Calculated properties

Within GGA-PBE, O substituting for N (next to 3 Si) in Hf3Si3N8 (R3) (1 in 16) is found to have a theoretical largest energy gap near the Fermi level of 2.367 eV and a theoretical HOMO-LUMO gap of 0.000 eV.

Within GGA-PBE, ordered Mg$_{0.75}$Cd$_{0.25}$O (P4/mmm) (under -1% of biaxial strain in the (001) plane) is found to have a theoretical largest energy gap near the Fermi level of 0.739 eV and a theoretical HOMO-LUMO gap of 0.739 eV.

As substituting for Sb in AlSb (F-43m) (1 in 16) was studied in HSE06@PBE, where its theoretical largest energy gap near the Fermi level equals 1.783 eV and its theoretical HOMO-LUMO gap equals 1.783 eV. Experimentally, undoped AlSb (zincblende, F-43m) has a band gap of 1.6 eV (0 K).

A neutral Se-on-Te antisite (next to 3 W) in WMoSe3Te (P3m1) (36-atom cell) was studied in rev-vdW-DF2, where its theoretical largest energy gap near the Fermi level equals 0.459 eV and its theoretical HOMO-LUMO gap equals 0.459 eV.

Within r²SCAN, Zn-site Ni (Ni$_{\mathrm{Zn}}$) in ordered Mg$_{0.5}$Zn$_{0.5}$O (P3m1) (1 in 9) is found to have a theoretical largest energy gap near the Fermi level of 1.459 eV and a theoretical HOMO-LUMO gap of 0.000 eV. When Mg0.5Zn0.5O (alloy) is measured, the band gap is 4.5 eV (film).

CdZn5O6 (P3m1) was studied in PBE0@PBE, where its theoretical largest energy gap near the Fermi level equals 2.429 eV and its theoretical HOMO-LUMO gap equals 2.429 eV.

Al-site Sn (Sn$_{\mathrm{Al}}$) in MgScAlO$_4$ (R3m) (under +0.5% of biaxial strain in the (0001) plane (on the ordered crystal's own axes), 1 in 4) was studied in PBE0, where its theoretical largest energy gap near the Fermi level equals 3.409 eV and its theoretical HOMO-LUMO gap equals 0.000 eV.

Within mBJ, MgZn$_2$Se$_3$ (P3m1) is found to have a theoretical largest energy gap near the Fermi level of 2.980 eV and a theoretical HOMO-LUMO gap of 2.980 eV.